DFT results

Within DFT (r2SCAN), Ga in dilute solid solution in B20 CoSi (P2_13, No. 198) (remark: it replaces Si; with a chemical potential of -0.96 eV for the replaced atom) is found to have an impurity solution energy relative to its pure element of -0.15 eV. A dilute Sc solute in Y3Rh (Pnma) was studied in DFT (r2SCAN) (remark: it replaces Y; with a chemical potential of -0.05 eV for the replaced atom), where its impurity solution energy relative to its pure element equals 0.02 eV. Within DFT (r2SCAN), a dilute Ta solute in B2 NiAl (Pm-3m) (remark: it replaces Al; with a chemical potential of -1.14 eV for the replaced atom) is found to have an impurity solution energy relative to its pure element of 0.13 eV. Within DFT (r2SCAN), Si in dilute solid solution in C7 V8 (P4_332, No. 212) (remark: it replaces V; with a chemical potential of -1.21 eV for the replaced atom) is found to have an impurity solution energy relative to its pure element of 2.41 eV.